Computed values

Hf2N2S (space group P-3m1), Va(N)
functional: r2SCAN with HSE06 band edges
remark: further charges may be stable
PL band width W(300 K) for electron capture by the +2 state: 0.42 eV

La3BiO3 (10-2) surface (space group C2/m), 2 O termination above O
functional: DFT (r2SCAN)
mean tensile surface stress (τ11 + τ22)/2: 1.1 N/m

rock-salt BaS, La(Ba), defect formation energy minimized over growth conditions
functional: r2SCAN+rVV10 with HSE06 band edges
formation energy with the Fermi level at midgap: -1.18 eV

MgO (space group Fm-3m), In migration by the interstitial mechanism, rock-salt, charge +3
functional: hybrid DFT (HSE06)
remark: In r2SCAN a form with the displaced host atom further from the guest, or the host further rearranged, lies up to 0.9 eV below the lowest compact form
ΔEm for 3D migration: 1.58 eV

hexagonal MnPtGa (space group P63/mmc), (10-10) surface, ending in 2 Mn over PtGa and, on the other side, ending in PtGa over PtGa
functional: DFT (r2SCAN)
surface energy γ̄ (mean of top and bottom surfaces): 1.74 J/m2
azimuthally averaged mean surface stress (tensile > 0): 1.3 N/m

BaSrTi2O6 (100) surface (space group I4mm), a half-occupied layer of O termination above BaSrTi2O2, from the bulk band edges
functional: hybrid DFT (HSE06)
ionization energy: 6.93 eV

beta-NaFeO2-type LiInSe2, Se(i)
functional: hybrid DFT (HSE06)
ε(+2/+1) − Ev: 0.47 eV
Ec − ε(+2/+1): 2.19 eV
ε(+1/0) − Ev: 0.54 eV
Ec − ε(+1/0): 2.11 eV
ε(0/−2) − Ev: 2.57 eV
Ec − ε(0/−2): 0.09 eV

Sr3EuRhO6 (10-11) surface (space group R-3c), Sr termination above O, from the bulk band edges
functional: DFT (r2SCAN)
ionization energy: 3.13 eV

α-MoB (001) surface, B termination above Mo
functional: DFT (r2SCAN)
out-of-plane displacement of outer boron atoms (positive away from the slab centre): -0.26 angstrom

orthorhombic Ba2SiO4 (space group Pnma)
functional: r2SCAN with HSE06 band edges
n-type doping limit (E_CBM − EF): 0.96 eV

CdZnGe2As4 (space group I-4)
functional: DFT (r2SCAN)
energy above the ground-state hull: 10 meV atom⁻¹
atomisation energy per atom: 2.90 eV per atom
density ρ: 5.41 g/cm3

MgHgSi2P4 (space group I-4), P vacancy
functional: r2SCAN with HSE06 band edges
remark: further charges may be stable
ε(+3/+1) − Ev: 0.32 eV
Ec − ε(+3/+1): 1.87 eV
ε(+1/0) − Ev: 0.85 eV
Ec − ε(+1/0): 1.35 eV
ε(0/−1) − Ev: 1.00 eV
Ec − ε(0/−1): 1.20 eV

Hf3AlN (space group Cmcm), Y in dilute solid solution
functional: DFT (r2SCAN)
remark: it replaces Hf; with a chemical potential of -0.44 eV for the replaced atom
E_sol relative to the pure solute element: 0.26 eV

ullmannite-type BiIrSe (210) surface, a half-occupied layer of Ir termination above Bi2Se2, from the bulk band edges
functional: hybrid DFT (HSE06)
E_vac − E_CBM: 3.82 eV

RhSn (space group P213)
functional: DFT (r2SCAN)
formation energy per atom: -0.46 eV per atom

ZnWO3F2 (space group Cmcm), self-trapped hole polaron
functional: DFT (r2SCAN)
stabilisation energy of the self-trapped state: 1.04 eV
energy level above the valence band maximum: 2.69 eV
energy cost of the lattice distortion: 1.65 eV
hopping energy barrier E_hop: 0.11 eV

alpha-Al2O3 (space group R-3c), C(Al)-Ca(Al) pair
functional: hybrid DFT (HSE06)
remark: C_Al–Ca_Al(-6) can rearrange into a lower defect; C_Al–Ca_Al(-6) has rearranged away from the named sites; the host may rearrange around C_Al–Ca_Al(-6); C_Al–Ca_Al(-6) may not be converged; the host may rearrange around C_Al(-3)
binding energy Eb for n-type limit, EF = Ec (> 0 is attractive): 0.73 eV

CrVO4-type InPO4 (space group Cmcm), Cl(O), Wyckoff site 8f, x = 0, y = 0.25, z = 0.06, optimal growth conditions for forming this defect
functional: r2SCAN with HSE06 band edges
formation energy at the VBM for charge state +1: -0.97 eV
formation energy at the VBM for charge state 0: 2.88 eV
formation energy at the VBM for charge state -1: 7.18 eV

Y4Zr3O12 (space group P-1), (01-2) surface, ending in 3 O over O, from the bulk band edges
functional: hybrid DFT (HSE06)
E_vac − E_CBM: 1.56 eV

HgAlBr4 (space group P-1)
functional: r2SCAN+rVV10
computed E_gap: 2.69 eV

wurtzite BeSe (space group P63mc), Li(Be), defect formation energy minimized over growth conditions
functional: r2SCAN with HSE06 band edges
remark: further charges may be stable
formation energy with the Fermi level at midgap: -0.38 eV

RuIrO4 (101) surface (space group I41md), a half-occupied layer of Ru termination above O and RuO2
functional: DFT (r2SCAN)
work function φ: 4.85 eV

Sr2CaSn5 (001) surface (space group Cmcm), a half-occupied layer of Sn termination above 2 Sr
functional: DFT (r2SCAN)
work function φ: 3.01 eV

Mg2TaN3 (10-1) surface (space group C2/m), Mg2TaN3 termination above Mg2TaN3
functional: DFT (r2SCAN)
out-of-plane displacement of outer magnesium atoms (positive away from the slab centre): 0.02 angstrom
out-of-plane displacement of outer tantalum atoms (positive away from the slab centre): -0.14 angstrom